Calculated properties

Sn2GeSiN4 (Pmc21) was studied in PBE (remark: doubtful), where its directional harmonic mean hole mass ⟨1/mh*⟩⁻¹ equals 0.447 m0. Within PBE+D3(BJ), monoclinic W₄S₇Se (Pm) (-1% uniaxial strain along [010]) is found to have a directional harmonic mean hole mass ⟨1/mh*⟩⁻¹ of 0.674 m0, a strain energy of 1.426 meV/atom and a uniaxial stress σ (positive in tension) of -2.453 GPa. In2GaAlO6 (P-6m2) was studied in LDA, where its directional harmonic mean hole mass ⟨1/mh*⟩⁻¹ equals 1.832 m0. Within PBE+U, Sr2HfZrO6 (P4/m) is found to have a directional harmonic mean hole mass ⟨1/mh*⟩⁻¹ of 1.242 m0. orthorhombic Tl₂InCl₃ (Cmmm) was studied in WC, where its directional harmonic mean hole mass ⟨1/mh*⟩⁻¹ equals 0.361 m0. monoclinic MgZn₄O₅ (C2/m) (+2.25% uniaxial strain along [001]) was studied in r²SCAN+D4 (remark: doubtful), where its directional harmonic mean hole mass ⟨1/mh*⟩⁻¹ equals 0.899 m0. orthorhombic Hf₃N₂O₃ (Cmcm) was studied in rev-vdW-DF2, where its directional harmonic mean hole mass ⟨1/mh*⟩⁻¹ equals 1.007 m0. Within PBEsol, alpha-PbO2-type tin dioxide (Pbcn) (remark: doubtful) is found to have a directional harmonic mean hole mass ⟨1/mh*⟩⁻¹ of 2.212 m0. hexagonal MoWS₄ (P6̄m2) (+1.6% biaxial strain in the (0001) plane) was studied in optB88-vdW, where its directional harmonic mean hole mass ⟨1/mh*⟩⁻¹ equals 0.668 m0. cubic Mg₃Ag₂Se₄ (P4̄3m) was studied in PBE+D3(BJ), where its directional harmonic mean hole mass ⟨1/mh*⟩⁻¹ equals 0.252 m0, its shear modulus (VRH average) equals 4.16 GPa, its modulus of elasticity (Hill average) equals 12.14 GPa, its c11 equals 61.46 GPa and its c12 equals 42.25 GPa. Within PBEsol, Cu2ScAlO4 (C2/m) (remark: doubtful) is found to have a directional harmonic mean hole mass ⟨1/mh*⟩⁻¹ of 5.618 m0. In5AlP6 (P3m1) was studied in RPBE+D3, where its directional harmonic mean hole mass ⟨1/mh*⟩⁻¹ equals 0.173 m0.